DFT results

Within DFT-PBEsol, Co1 Cu1 Mo1 Ni4 W1 (No. 107) is found to have a magnetic moment of 0.29 μB/atom.
Within rMS-RPBEl, a neutral aluminum monovacancy (next to 4 As) in Al5 As3 Se3 (No. 6) (supercell of 33 atoms) (remark: doubtful: the moment doesn't fit the electron count, so bands are partly filled on this k-mesh) is found to have a M_tot per cell of 2.666 μB and a largest on-site spin moment of 0.254 μB.
A neutral cobalt monovacancy in B2 Co2 La1 (No. 139) (25-site supercell, all Δμ = 0 relative to the elemental phases) was studied in DFT (LDA) (remark: doubtful: it includes the strain energy of another functional's geometry), where its defect formation enthalpy ΔH_f equals 3.48 eV.
An antimony-on-zinc substitution in Cd3 S1 Se3 Zn1 (No. 38) (1/4 substitution) was studied in DFT-r2SCAN, where its substitution energy E_sub equals 3.07 eV.
Within SCAN, N4 Ti3 V1 (No. 221) is found to have a DOS spin polarization near E_F of 23.16 % and a largest on-site spin moment of 1.746 μB.
Within DFT-PBEsol, the (110) surface of ZrBi (P4/nmm) (11.2 Å film) is found to have a work function Φ of 4.12 eV.
Neutral antisite zinc on the copper sublattice (site 3 of 4) in Cu9 Ga2 Zn1 (No. 123) (48-site supercell, all Δμ = 0 relative to the elemental phases) was studied in GAM (remark: doubtful: it includes the strain energy of another functional's geometry), where its defect formation enthalpy ΔH_f equals 0.24 eV.
Within DFT-r2SCAN, an iridium-on-aluminum substitution (site 3 of 3) in Al5 W1 (No. 182) (1/30 substitution) is found to have an electronic density of states near the Fermi level (within about 0.4 eV) of 0.259 states/eV per atom.
B1 C2 V6 (No. 148) was studied in DFT-HSE06, where its electronic density of states near the Fermi level (within about 0.4 eV) equals 0.453 states/eV per atom.
Ge3 Ta4 V1 (No. 140) was studied in DFT-r2SCAN, where its V/N equals 15.8 Å³ per atom.
an Al1 Co2 Fe2(0001) slab (No. 166) (thickness t = 12.4 Å) was studied in DFT (LDA), where its magnetic moment equals 1.49 μB/atom.
Within rMGGAC, YCu4Ga6 (P-6m2) (remark: doubtful: the run may have ended in a false, metastable or unconverged electronic or spin state) is found to have an electronic density of states near the Fermi level (within about 0.4 eV) of 0.284 states/eV per atom.
Within DFT-PBEsol, a nitrogen-on-oxygen substitution in Cu2 Gd1 O4 (No. 88) (1/16 substitution) is found to have an electronic density of states near the Fermi level (within about 0.4 eV) of 0.373 states/eV per atom, a DOS spin polarization near E_F of 20.42 %, a M_tot per cell of 30.59 μB and a largest on-site spin moment of 6.894 μB.
La5 P4 Sb1 (No. 12) was studied in DFT-PBEsol, where its Debye temperature from elastic wave velocities equals 295.6 K.
An aluminum-on-zinc substitution in Ca2 O4 Sr1 Zn1 (No. 63) (1/4 substitution) was studied in DFT-HSE06, where its calculated widest DOS gap near the Fermi level E_F equals 4.286 eV and its calculated E_LUMO − E_HOMO equals 0.000 eV.
Within DFT-HSE06, a P1 S4 Sr1(001) slab (No. 2) (thickness t = 14.9 Å) is found to have an ionisation energy of 6.80 eV.